Calculated properties

Task: estimate the r2SCAN+rVV10 result for a C atom (bonded to 3 H and C; 1.8 Å above the adsorbate-free surface's top heavy atom) of intact adsorbed Hf(MeCp)2Me(OMe) on dried amorphous SiO2 surface with strained, exposed Si and a free OH density of 1.4 nm⁻² (coverage = 0.69/nm2) (remark: one small patch, and a learned potential made the glass; the surface is metastable, as it has a lower form).
Answer: bond length C-H 1.09 Å and bond length C-C 1.49 Å